{"compound": "Co1 Mo2 Ni1", "space_group": "I4/mmm, tetragonal", "method": "r²SCAN", "net magnetic moment μ [μB/atom]": 0.26}